First-principles data

* cubic Sc2Mn21C6 [Fm-3m]: GGA-PBE cell volume per atom 10.2 A^3/atom
* rhombohedral GaInAsSb [R3m], uniaxial strain ∥ [0001]: +4.5%: SevenNet-0 (machine-learned potential) cell volume per atom 30.4 A^3/atom